Simulation summary

HSE06 run on rhombohedral Cd5SSe3Te(11-20) slab (space group R3m), film 6.5 angstroms in thickness finished: average distance from each atom to its closest neighbor = 2.592 Å, slab thickness between the outermost nuclei = 5.125 Å, smallest interatomic separation = 2.469 Å
r2SCAN run on tetragonal Zr4ZnGa(101) slab (space group P4/mcc), film 6.1 angstroms in thickness finished: average distance from each atom to its closest neighbor = 2.759 Å, slab thickness between the outermost nuclei = 4.522 Å, smallest interatomic separation = 2.611 Å
r2SCAN run on ZnGeN2 (space group R3m), (11-20) surface, 9.6 Å film finished: average distance from each atom to its closest neighbor = 1.847 Å, slab thickness between the outermost nuclei = 8.561 Å, smallest interatomic separation = 1.738 Å
r2SCAN run on CoGe (space group Pnma), (001) surface, 9.1 Å film finished: average distance from each atom to its closest neighbor = 2.312 Å, slab thickness between the outermost nuclei = 7.999 Å, smallest interatomic separation = 2.295 Å
HSE06 run on trigonal CsMnInCl6(11-20) slab (space group P312), film 13.1 angstroms in thickness finished: average distance from each atom to its closest neighbor = 2.572 Å, slab thickness between the outermost nuclei = 12.92 Å, smallest interatomic separation = 2.290 Å
r2SCAN run on monoclinic RuPSe(010) slab (space group P2_1/c), film 8.9 angstroms in thickness finished: average distance from each atom to its closest neighbor = 2.322 Å, slab thickness between the outermost nuclei = 7.550 Å, smallest interatomic separation = 2.268 Å
r2SCAN run on tetragonal Sn5SSe4(001) slab (space group I4/mmm), film 14.8 angstroms in thickness finished: average distance from each atom to its closest neighbor = 2.853 Å, slab thickness between the outermost nuclei = 11.73 Å, smallest interatomic separation = 2.813 Å
HSE06 run on tetragonal In2AlPSb2(100) slab (space group I-4m2), film 4.4 angstroms in thickness finished: average distance from each atom to its closest neighbor = 2.567 Å, slab thickness between the outermost nuclei = 4.147 Å, smallest interatomic separation = 2.475 Å
PBEsol run on tetragonal Sc3RhCo2(101) slab (space group P4/mmm), film 5.9 angstroms in thickness finished: average distance from each atom to its closest neighbor = 2.507 Å, slab thickness between the outermost nuclei = 4.694 Å, smallest interatomic separation = 2.435 Å
r2SCAN run on SrScAs (space group I4/mmm), (100) surface, 4.4 Å film finished: average distance from each atom to its closest neighbor = 2.862 Å, slab thickness between the outermost nuclei = 3.258 Å, smallest interatomic separation = 2.681 Å
PBEsol run on CaPdBi, film with its surfaces parallel to the (100) planes, ≈11-Å-thick layer with the outermost Bi substituted by Sb, indices in the ordered crystal's lattice basis finished: average distance from each atom to its closest neighbor = 2.793 Å, distance between the outermost atomic planes = 10.61 Å, distance from a substituent to the closest unsubstituted atom of the slab = 2.633 Å
r2SCAN run on tetragonal Zr2Ta2Rh(101) slab (space group I4/mmm), film 9.7 angstroms in thickness finished: average distance from each atom to its closest neighbor = 2.698 Å, slab thickness between the outermost nuclei = 8.778 Å, smallest interatomic separation = 2.579 Å
r2SCAN run on monoclinic Na6CdGe2(010) slab (space group C2/m), film 10.4 angstroms in thickness finished: average distance from each atom to its closest neighbor = 2.866 Å, slab thickness between the outermost nuclei = 8.185 Å, smallest interatomic separation = 2.558 Å
r²SCAN+D3(BJ) run on monoclinic TaSn3S2Se6 (space group P2/m), two-dimensional (2D) nanosheet, 1 ML finished: average distance from each atom to its closest neighbor = 2.601 Å, distance between the outermost atomic planes = 3.242 Å, lattice parameter a = 3.693 Å, unit cell dimension b = 13.26 Å
HSE06 run on cubic molybdenum dioxide(111) slab (space group Fm-3m), film 8.5 angstroms in thickness finished: average distance from each atom to its closest neighbor = 2.089 Å, slab thickness between the outermost nuclei = 7.066 Å, smallest interatomic separation = 2.072 Å
r2SCAN run on Ru3RhAl4 (space group P4/mmm), (110) surface, 10.5 Å film finished: average distance from each atom to its closest neighbor = 2.555 Å, slab thickness between the outermost nuclei = 8.413 Å, smallest interatomic separation = 2.522 Å